First-principles data

crystal  symmetry  functional  result
SrZrBi₃  Pbcm  r2SCAN+rVV10  states at Fermi level with spin-orbit coupling 0.54 per eV per atom
Mg₄Ga₂Sn₃  P1̄  r²SCAN  states at Fermi level with spin-orbit coupling 0.33 per eV per atom
Zr6NiSn2  P-62m  r²SCAN  states at Fermi level with spin-orbit coupling 0.82 per eV per atom
Ca₃Hf₂TaN₆  C2/m  r²SCAN  states at Fermi level with spin-orbit coupling 0.15 per eV per atom; cohesive energy with spin-orbit coupling 6.24 eV/atom
LaPt₂GaAl  P4/nmm  r²SCAN  states at Fermi level with spin-orbit coupling 0.59 per eV per atom
RhIrGaAl  P4mm  r²SCAN  states at Fermi level with spin-orbit coupling 0.31 per eV per atom
CsCl-type LiHg  Pm3̄m  r²SCAN  states at Fermi level with spin-orbit coupling 0.29 per eV per atom
TaVPt14  P4/mmm  r²SCAN  states at Fermi level with spin-orbit coupling 0.95 per eV per atom; cohesive energy with spin-orbit coupling 5.61 eV/atom
Au₆InSn  I4/mmm  r²SCAN  states at Fermi level with spin-orbit coupling 0.33 per eV per atom
Hg2InSe  C2/m  r2SCAN+rVV10  states at Fermi level with spin-orbit coupling 0.019 per eV per atom
HfTi₃P  Pnma  r²SCAN  states at Fermi level with spin-orbit coupling 0.78 per eV per atom; cohesive energy with spin-orbit coupling 5.35 eV/atom
Pu  P6₃/mmc  r²SCAN  states at Fermi level with spin-orbit coupling 2.37 per eV per atom
Mn₂RuIr  P4/mmm  r²SCAN  states at Fermi level with spin-orbit coupling 0.72 per eV per atom; cohesive energy with spin-orbit coupling 5.04 eV/atom
Hf₅Ir₂In₄  Pbam  r²SCAN  states at Fermi level with spin-orbit coupling 0.24 per eV per atom
TiIrZn₂  Pmmn  r²SCAN  states at Fermi level with spin-orbit coupling 0.40 per eV per atom; cohesive energy with spin-orbit coupling 4.02 eV/atom
Ta₃Cr  P4/mmm  r²SCAN  states at Fermi level with spin-orbit coupling 1.06 per eV per atom; cohesive energy with spin-orbit coupling 6.44 eV/atom
Cs5Ac2F12  C2/m  r²SCAN  states at Fermi level with spin-orbit coupling 0.60 per eV per atom
ZnGa₂Po₄  P4̄2m  r2SCAN+rVV10  states at Fermi level with spin-orbit coupling 0.02 per eV per atom
Ba₇AgAu₄  Cm  r²SCAN  states at Fermi level with spin-orbit coupling 0.67 per eV per atom
TlCr2Br6  P-31m  r2SCAN+U+rVV10  states at Fermi level with spin-orbit coupling 0.36 per eV per atom
K₃Pa₄O₁₂  Im3̄m  r²SCAN  states at Fermi level with spin-orbit coupling 0.20 per eV per atom
BaAu6Zn12  R-3m  r²SCAN  states at Fermi level with spin-orbit coupling 0.27 per eV per atom
Ti2NiPdAu2Al2  P-4m2  r²SCAN  states at Fermi level with spin-orbit coupling 0.58 per eV per atom
SrMgPt₄  F4̄3m  r²SCAN  states at Fermi level with spin-orbit coupling 0.95 per eV per atom